When Nb incorporated on the Zr sublattice complexed with a missing O atom (Nb_Zr–v_O) in monoclinic zirconium(IV) oxide (charge -1, spin 1, on the O site with 4 Zr at a mean 2.21 Å, about C1 symmetry, nucleus: Nb with 6 O at 2.12 to 2.27 Å, part of the defect and with the most spin) is calculated with PBEsol on HSE06 geometries (remark: not checked against measurements), the ⁹³Nb quadrupolar coupling constant (CQ) is -23.8 MHz.
We ran r2SCAN on HSE06 geometries on Nb incorporated on the Hf sublattice complexed with a missing O atom (Nb_Hf–v_O) in m-hafnium(IV) oxide (charge +2, spin 1/2, on the O site with 3 Hf at a mean 2.08 Å, about C1 symmetry, nucleus: Nb with 6 O at 1.92 to 2.24 Å, part of the defect and with the most spin) (remark: not checked against measurements) and found that its ⁹³Nb quadrupolar coupling constant (CQ) is 77.1 MHz.